Computed values

Zr3Si (201) surface in P42/n by DFT (r2SCAN) => surface energy 2.0 J/m²
In2Sr6O (331) surface in Fm-3m by DFT (r2SCAN) => surface energy 0.5 J/m²
zinc-blende indium phosphide (100) surface in F-43m by DFT (r2SCAN) => surface energy 1.0 J/m² [lab value: InP (F-43m): surface energy = 0.86 J/m² ((110) face, fracture surface energy)]
MgSrAs2O7 (001) surface in P21/c by DFT (r2SCAN) => surface energy 0.8 J/m²
InNbTeO5(TeO3) in Pca21, (001) surface by r²SCAN+rVV10 => surface energy 1.0 J/m²
Ti4C3N in R-3m, (01-18) surface by r²SCAN+rVV10 => surface energy 1.9 J/m²
Fe5Pd in Cmmm, (021) surface by DFT (r2SCAN) => surface energy 2.3 J/m²
MgAg2GeS4 (110) surface in I-4 by DFT (r2SCAN) => surface energy 0.6 J/m²
ScIn15Sb16 in Cm, (043) surface by r²SCAN+rVV10 => surface energy 0.5 J/m²
ZnYCsTe3 (010) surface in Cmcm by r²SCAN+rVV10 => surface energy 0.3 J/m²
Ga8Ir3Lu3 (011) surface in Immm by DFT (r2SCAN) => surface energy 1.4 J/m²
BaCaMoF7 in P21/c, (12-1) surface by r²SCAN+U => surface energy 0.4 J/m²
AlHf2N MAX phase (20-21) surface by DFT-PBEsol => surface energy 2.0 J/m²
barium bismuth tantalate (511) surface in Cmc21 by DFT (r2SCAN) (remark: may be polar) => surface energy 1.1 J/m²
Cu3SiO4 (112) surface in Cccm by r²SCAN+U+rVV10 => surface energy 1.0 J/m²
ZrHf5N3 (40-1) surface in C2/m by DFT (r2SCAN) => surface energy 2.2 J/m²
BeCsAsO4 (110) surface in Pna21 by DFT (r2SCAN) => surface energy 0.4 J/m²
CuAu4 in R-3m, (01-15) surface by DFT (r2SCAN) => surface energy 0.9 J/m² [lab value: Cu0.2Au0.8 (alloy): mean surface energy = 1.14 J/m² (1123 K)]
BeZnO2 (110) surface in I-42d by DFT (r2SCAN) => surface energy 1.3 J/m²
Hg3AuMg4 (110) surface in P4/mmm by DFT (r2SCAN) => surface energy 0.7 J/m²
Cu13Pd2 (113) surface in P-1 by DFT (r2SCAN) => surface energy 1.5 J/m²
K4MgF6 in R-3c, (10-11) surface by r²SCAN+rVV10 => surface energy 0.5 J/m²
PdCa3N (221) surface in Pm-3m by r²SCAN+rVV10 => surface energy 1.0 J/m²
Sc4Ir3Zn in I4/mmm, (105) surface by DFT (r2SCAN) => surface energy 1.8 J/m²